Computed values

IrCo5 [Cm], (010) surface, 7.6 Å film by DFT (PBEsol) => net magnetic moment 1.55 μB/atom
(100) CoSi surface [Pnma], 7.9 Å thick film by DFT (r2SCAN) => net magnetic moment 0.47 μB/atom
(11-20) MgSnCoF6 surface [P312], 8.0 Å thick film by hybrid DFT (HSE06) => net magnetic moment 0.33 μB/atom
Ag2RuBr6 [R-3] by rVV10 => net magnetic moment 0.22 μB/atom
(111) Ti2Co6B surface [Fm-3m], 16.7 Å thick film by DFT (PBEsol) => net magnetic moment 0.14 μB/atom
SrCoNi2 [R-3m] by mBEEF => net magnetic moment 0.60 μB/atom
CsVSSe2 [P-1], (100) surface, 10.9 Å film by DFT (r2SCAN) => net magnetic moment 0.20 μB/atom
TiCl2I [Cmcm] by r2SCAN+D3(BJ) (remark: doubtful: the cell's symmetry or starting geometry may have kept it from a lower structure) => net magnetic moment 0.04 μB/atom
V3Ru2Fe2, slab model of the (0001) surface, slab thickness of about 12 Å, indexed in the ordered cell, Fe atoms nearest the surface replaced with Co by DFT (PBEsol) => net magnetic moment 0.14 μB/atom
Cd2CoAs2O8 [P-1] by DFT (PBEsol) => net magnetic moment 0.23 μB/atom
Co2Cu5Al [Pmm2] by BEEF-vdW => net magnetic moment 0.25 μB/atom
VFe2Pd6 [Fmmm] by DFT (PBEsol) (remark: doubtful) => net magnetic moment 0.60 μB/atom